First-principles data

Task: estimate the hybrid DFT (HSE06) result for a copper atom occupying a silicon lattice site in α-quartz silica [P3₂21, no. 154] (charge +1, spin 2, about C2 symmetry, nucleus: O with 2 Si at 1.59 to 1.63 Å, 4.22 Å from the atom with the most spin, mean of 2 alike) (remark: a lower, rearranged state exists).
Answer: isotropic hyperfine parameter a for ¹⁷O -2.13 MHz, axial component of the ¹⁷O hyperfine tensor, (A∥ − A_iso)/2 -1.86 MHz, C_Q(¹⁷O) -5.09 MHz, quadrupolar asymmetry parameter η_Q 0.23, net unpaired spin inside the atomic Voronoi polyhedron 0.037 electrons and s-orbital spin population in the atom's PAW sphere 0.001 electrons

Q: What does DD-PBE0 on HSE06 geometries give for an antimony atom occupying an aluminum lattice site in α-alumina (charge -3, spin 1/2, about C1 symmetry, nucleus: O with 3 Al at 1.80 to 1.86 Å and 1 Sb at 2.12 Å, 2.12 Å from the atom with the most spin) (remark: this charge is never the stable one)?
A: The isotropic hyperfine parameter a for ¹⁷O is -64.0 MHz, the axial component of the ¹⁷O hyperfine tensor, (A∥ − A_iso)/2 is -10.9 MHz, the C_Q(¹⁷O) is -1.89 MHz and the net unpaired spin inside the atomic Voronoi polyhedron is 0.078 electrons.